Compound & Symmetry & System & Theory & Cell volume per atom [Å³/atom] \\
\hline
ordered Ge0.5Si2.5C & No. 25 & ε_[100] = +2.4%, uniaxial & mBEEF & 14.9 \\
CaMgAgY & No. 216 & - & PET-OMat-S (machine-learned potential) & 26.4 \\
Nb2N & R-3m & - & DFT-HSE06 & 13.4 \\
Sn3HfO8 & No. 71 & - & DFT-PBEsol & 12.3 \\